Calculated properties

- glassy InGaZnO4, In atom (bonded to 5 O; 3.52 Å from the defect) at an O vacancy (charge 0; the missing O was bonded to 1 In and 3 Zn; nearest metals Zn at 1.7 Å, Zn at 1.9 Å, In at 2.0 Å, Zn at 2.5 Å and Ga at 3.5 Å): LAK on r2SCAN geometries (remark: such values missed their lab check, which had only other elements; a learned potential made the glass; it may ionize in a larger cell) indium-115 quadrupolar coupling C_Q 136 MHz